Computed values

formula & space group & system & theory & shear elastic modulus [GPa] & modulus of elasticity [GPa] \\
\hline
Y$_2$ScB$_4$N & R-3m & - & r2SCAN & 159 & 366 \\
Ni$_3$PtB & Pm-3m & - & r2SCAN & 61 & 167 \\
CaTi(BO$_3$)$_2$ & R-3 & - & r2SCAN+rVV10 & 67.3 & 173 \\
FeB-type zirconium monosilicide & - & - & PBE & 93.3 & 230 \\
FeCoRuGe & F-43m & - & r2SCAN & 82 & 218 \\
tetragonal Zn₄KAs₃ & P4/mmm & - & r2SCAN & 18 & 47 \\
Ir$_2$Si & Pnma & - & r2SCAN & 118 & 312 \\
EuZn$_2$Al$_2$ & I4/mmm & - & r2SCAN & 50.1 & 121 \\
EuIr$_2$GeAs & P4/nmm & - & r2SCAN & 63 & 158 \\
PuNi3-type YNi$_3$ & - & - & r2SCAN & 60 & 157 \\
ReOs & Pmma & - & PBE & 236 & 588 \\
V$_2$MoFe$_2$Be$_{18}$ & Fd-3m & - & r2SCAN & 104 & 250 \\
Y$_2$Pt$_2$In & P4/mbm & - & r2SCAN & 38 & 101 \\
rhombohedral InZn₃KO₅ & R3m & - & r2SCAN & 51 & 134 \\
Ti$_5$W$_3$B$_4$N$_4$ & Pmm2 & - & r2SCAN & 199 & 489 \\
LuRhAs & P-62m & - & r2SCAN & 57 & 152 \\
SrHg2 & P6/mmm & - & r2SCAN & 15 & 41 \\
MoRhP & Pnma & - & r2SCAN & 111 & 290 \\
K$_2$NiC$_2$ & P-3m1 & - & r2SCAN+rVV10 & 18 & 48 \\
Co$_3$Be$_7$Si$_2$ & I4/mmm & - & r2SCAN & 106 & 266 \\
CrVSiN$_4$ & Imma & - & r2SCAN & 167 & 420 \\
GdZrAs & I4/mmm & - & r2SCAN & 47 & 119 \\
CeSc$_4$Al$_5$ & R-3m & - & r2SCAN & 41 & 103 \\
FePaO$_4$ & I4$_1$/amd & - & r2SCAN+U & 55 & 152 \\
TiCoSi & Pnma & - & r2SCAN & 106 & 267 \\
delafossite silver ferrite & R-3m & - & r2SCAN & 38 & 106 \\
YbIr$_3$B$_2$ & P6/mmm & - & r2SCAN & 142.3 & 360 \\
CaSi$_5$P$_5$F$_2$ & R3m & - & r2SCAN+rVV10 & 31 & 74 \\
NiAs-type vanadium phosphide & - & - & PBE & 108 & 267 \\
NaBaBO$_3$ & C2/m & - & r2SCAN & 30 & 78 \\
PbCu$_2$O$_4$ & I4$_1$/a & - & r2SCAN & 58 & 155 \\
SrV2O6 & Cmc21 & no spin & r2SCAN+rVV10 & 51.3 & 130 \\